Calculated properties

We ran r2SCAN+U on BaCrTeO6 (C2) and found that its B_0 is 99 GPa.
When NiAg3F6 (P21/c, #14) is calculated with r2SCAN+U, the volume per atom is 13 Å3/atom.
When scheelite-type neodymium(III) arsenate is calculated with Boltzmann equation in r2SCAN, the Wigner coherence term as a fraction of the total lattice thermal conductivity at room temperature (r2SCAN, Boltzmann transport) is 2.70 %, the ratio of largest to smallest principal lattice thermal conductivity at room temperature from the phonon Boltzmann equation at the r²SCAN level is 1.38, the minimum principal component of κ_ph(300 K) from the BTE at the r²SCAN level is 6.83 W/(m K), the mean phonon Γ/ω at room temperature (r2SCAN BTE) is 1.16 % and the isotropic average of the lattice thermal conductivity at room temperature at the r2SCAN level is 8.55 W/(m K).
When Co8Ge (I4/mmm, #139) is calculated with r²SCAN, the signed spin polarisation of the current (majority +, minority −) is 69 %, the minimum plasma frequency over all directions is 4.75 eV, the highest Drude plasma frequency along any direction is 5.73 eV, the resistivity–mean free path product is 11.0 10⁻¹⁶ Ω m², the ρ_0λ along the optimal transport axis is 7.4 10⁻¹⁶ Ω m² and the highest ρλ among the transport axes is 14.7 10⁻¹⁶ Ω m².
We ran r²SCAN on WSrN3 (P1, #1) and found that its mass per unit volume is 7.25 g/cc, its signed distance to the hull of all other phases (positive above) is 52 meV/atom and its cohesive energy per atom is 5.64 eV/atom.
When Ga9Co3Tm2 (Cmcm, #63) is calculated with r²SCAN, the width of the hyperbolic energy window is 0.00 eV, the chroma is 1, the L* colour parameter is 78, the CIE a* is 1, the colour coordinate b* is -0.5 and the minimum ħω_p over polarizations is 2.44 eV.
When Cu2Gd2As3O (P21/m, #11) is calculated with HSE, the calculated electronic band gap is 0.0 eV.
We ran HSE on pseudowollastonite-type strontium metasilicate and found that its HSE06 lattice thermal conductivity in the a direction at room temperature from the phonon BTE is 2.16 W/(m K), its BTE-calculated LTC along the b axis at room temperature using HSE06 is 2.06 W/(m K), its κ_L,c (300 K, BTE, HSE06) is 2.69 W/(m K), its cutoff MFP giving half of the total lattice thermal conductivity at room temperature by the BTE with the HSE06 hybrid functional is 24.1 nm, its HSE06-BTE average κ_lat at room temperature with no isotope scattering is 2.37 W/(m K) and its 4ph share of the total scattering rate of heat-carrying phonons at room temperature (HSE06 phonon BTE) is 9.5 %.